DFT results

r²SCAN+rVV10 gives Rb2Pm2NpS6 [C2/m] a S 3p orbital occupancy per atom of 4.8 and an occupied S 3p band centre relative to the VBM of -1.79 eV. r²SCAN+U gives Ba3CuSb2O9 [C2/m] a Sb 5p orbital occupancy per atom of 1.1, an occupied Sb 5p band centre relative to the VBM of -4.76 eV, an O 2p orbital occupancy per atom of 5.2 and an occupied O 2p band centre relative to the VBM of -2.07 eV.